Task: estimate the DFT (r2SCAN) result for bismuth replacing nitrogen in TiN in Fm-3m (remark: not checked against measurements).
Answer: Bi impurity formation energy, referenced to bulk Bi and N2 13.32 eV

Task: estimate the transition-state theory on rev-vdW-DF2//r2SCAN+rVV10 result for the etch step Br2(g) → Br (on a further Ge and a further Ge) + Br (on the site's own Ge), with the surface's Ge-Ge parted, and Ge-F formed (the first reaction of Br2 near the Ge-Ge back bond of (*Ge)2GeF2; once the site has reacted with 1 F2) on F-terminated Ge(100)-(2×1) (one F per dimer atom) (periodic slab with a lateral area of 1.28 nm²) (remark: r2SCAN+rVV10 missed its lab check on barriers; another bond may react more easily).
Answer: decadic logarithm of the barrier-crossing frequency per vacant site in s⁻¹ from the gas at 1 Torr and 25 °C 1.1, decadic logarithm of the barrier-crossing frequency per vacant site in s⁻¹ from the gas at 1 Torr and 250 °C 1.3, decadic logarithm of the barrier-crossing frequency per vacant site in s⁻¹ from the gas at 1 Torr and 600 °C 1.6, decadic logarithm of the barrier-crossing rate constant in s⁻¹ from the adsorbed state at 25 °C 7.9, decadic logarithm of the barrier-crossing rate constant in s⁻¹ from the adsorbed state at 250 °C 9.7 and decadic logarithm of the barrier-crossing rate constant in s⁻¹ from the adsorbed state at 600 °C 10.6

Q: What does HSE06 on r2SCAN+rVV10 geometries give for 6-layer WSe2 film, AbA–CaC–BcB–CaC–AbA–BcB stacked from the bottom (site order: bottom to top, uppercase = anion) (remark: not checked against measurements)?
A: The layer-resolved CBM weight (layer 5, numbered bottom to top) is 9 % and the layer-resolved CBM weight (layer 6, numbered bottom to top) is 2 %.

Q: What does PW6B95-D3(BJ)//ωB97X-D3(BJ) give for the gas-phase reaction Ru(cyclo[CHCHCHCHN])(EtCp) + Si(NH2)4 → Ru(cyclo[CHCHCHCHN])(NH2) + Si(NH2)3(cyclo[C(CH2CH3)CHCHCHCH]) (second reactant: a molecular model of an amino group; surface modeled: silicon nitride) (remark: not checked against measurements)?
A: The ΔH_rxn at 298 K is 362.6 kJ/mol.

Q: What does PBEsol ΔSCF on r2SCAN+rVV10 geometries give for a C atom (bonded to H, 2 C and Hf; one of 8 alike) of intact adsorbed Hf(MeCp)2Me(OMe) on amorphous Al2O3 bearing 7.2 OH groups per square nanometer (at a coverage of 0.45/nm²) (remark: not checked against measurements; one small patch, and a learned potential made the glass; the surface is metastable, as it has a lower form; a bond of the surface opens)?
A: The core-level C 1s binding-energy shift (relative to C bonded to H, 2 C and Hf in gaseous Hf(MeCp)2Me(OMe), a mean over 8 such atoms) is -0.44 eV.

Q: What does DFT (r2SCAN) give for Ge_i in amorphous TiO2 (lowest-energy site per supercell, averaged over supercells) (remark: not checked against measurements; a learned potential made the glass; a charge between them is left out, as it didn't stay on the guest)?
A: The (4+/2+) defect level above the top of the valence band is 2.39 eV.

Task: estimate the RPBE result for a Si dangling bond backed by three C near the nitrided SiO2/4H-SiC interface on the polar faces (0.7 Å into the 4H-SiC from interface 1, the Si face, (0001), of 4H-SiC against nitrided SiO2, total charge 0, reaction: Si• + H2S → Si-SH + H) (remark: one path at one site in one model; the bonds that change differ from those named; a doubtful saddle; no saddle lies above both ends; not checked against measurements).
Answer: Ea,fwd 0.38 eV

Q: What does r2SCAN + transition-state theory give for interstitial H in amorphous In-Hf-Zn oxide (In:Hf:Zn = 3:1:2) (145-atom sample no. 5) (remark: a learned potential made the glass; the activation energy is too high, to judge by measurements on In-Ga-Zn oxides)?
A: The log10 D (cm²/s) at 100 °C, q = +1 is -19.1, the log10 D (cm²/s) at 200 °C, q = +1 is -15.4, the log10 D (cm²/s) at 300 °C, q = +1 is -13.0 and the log10 D (cm²/s) at 400 °C, q = +1 is -11.3.

Q: What does rev-vdW-DF2 give for the dissociation of adsorbed CH3OH into adsorbed CH2OH and H on Rh(111) at an EtCp precoverage of 1.9 nm⁻² (simulation cell of 1.57 nm² in the surface plane)?
A: The d(C–H) at the transition state for the bond being cleaved is 1.52 angstrom, the absolute value of the transition-state imaginary frequency, frozen slab is 901 cm⁻¹, the net Bader charge of the adsorbate at the transition state is -0.07 e and the change in forward activation energy on including zero-point energy is -0.14 eV.

Task: estimate the r2SCAN+rVV10 result for one HF molecule in a-SiO_x with x = 1.75 (simulation cell: Si40O70) (lowest-energy site in one cell, centered 2.61 Å from the nearest atom of the pristine glass, shortest contact H–O 1.67 Å) (remark: not checked against measurements; the glass is a bond-switching model).
Answer: dissolution energy (referenced to the free gas, negative if favorable) -0.68 eV and zero-point energy correction to the solution energy 0.08 eV

Task: estimate the rev-vdW-DF2 result for the step TaBr5* + H* → TaBr4* + HBr* on Si-terminated TaSi2(10-12) at a pre-existing H coverage of 13.8 per nm² (simulation cell of 1.53 nm² in the surface plane) (remark: the barrier may be too high, as the path starts above the reactants' lowest state; the layer rearranges into a higher form than its reference, and a lower one may exist).
Answer: d(Ta–Br) at the transition state for the bond being cleaved 3.57 angstrom, transition-state Br–H distance for the bond being formed 1.46 angstrom, absolute value of the transition-state imaginary frequency, frozen slab 36 cm⁻¹, net Bader charge of the adsorbate at the transition state 0.08 e and change in forward activation energy on including zero-point energy -0.04 eV

Q: What does DFT (r2SCAN) give for phosphorus replacing silicon paired with a zirconium vacancy defect in zircon (ZrSiO4) (in the q = -3 charge state) (remark: such values missed their lab check, which had only other elements)?
A: The mean initial-state Zr 3d binding energy shift of 2 atoms at 4.3 Å from the defect centre, relative to the pristine crystal is -1.26 eV and the Zr 3d XPS binding energy shift from the pristine host (initial-state approximation, one atom 4.5 Å away from the defect center) is -0.46 eV.

Task: estimate the r2SCAN+rVV10//rev-vdW-DF2 result for CH3C(CH3)NCCH3* → CH3C(CH2)NCCH3* + H*, Al/Cu-terminated θ-CuAl2(101) (remark: the same calculation in rev-vdW-DF2 missed its lab check).
Answer: forward barrier Ea,fwd, referenced to the adsorbed reactant 0.82 eV

Task: estimate the r2SCAN with a full core hole result for an O atom (neighbours In at 2.08 Å (which has 4 O), In at 2.09 Å (5 O), In at 2.13 Å (3 O); 2.43 Å from the defect) at an O vacancy (charge 0; the missing O was bonded to 2 In and 1 Ga; nearest metals In at 1.5 Å, Ga at 1.7 Å, Zn at 2.5 Å, In at 2.7 Å and Ga at 3.0 Å) in underdense amorphous InGaZnO4 of density 4.75 g/cm³ (remark: such values missed their lab check; a learned potential made the glass; includes a lasting rearrangement of the glass).
Answer: shift in the O K-edge absorption threshold with respect to the same atom without the defect 0.03 eV and O K-edge XANES centroid shift (same atom, with defect minus without) -0.27 eV

Task: estimate the hybrid DFT (HSE06) result for Al on Hf's site next to Y on Hf's site in HfZrO4 in Pc (polar orthorhombic phase, Hf and Zr in alternate (001) planes, charge -1, spin 1/2, about C1 symmetry, nucleus: Zr with 7 O at 2.02 to 2.33 Å, 2.33 Å from the atom with the most spin) (remark: this charge is never the stable one; the isotropic part lacks core polarization).
Answer: ⁹¹Zr anisotropic hyperfine coupling constant b (A∥ = a + 2b) -0.28 MHz

Q: What does LDA on r2SCAN+rVV10 geometries give for a short-circuited W(110)/Hf0.5Zr0.5O2(001)/W(110) capacitor with a polar Pca2_1 film (8 cation planes thick, ordered alloy, bcc W strained to fit the film, single domain, polarization counted from cubic fluorite, with Ga in place of all the outermost cations and 1/2 O removed for each outermost cation at its top interface) (remark: not checked against measurements; an interface reacted; such voltages were far off in lab checks, mostly with the wrong sign)?
A: The V_built-in (top-electrode minus bottom-electrode electron barrier, zero electric displacement) is 0.60 V.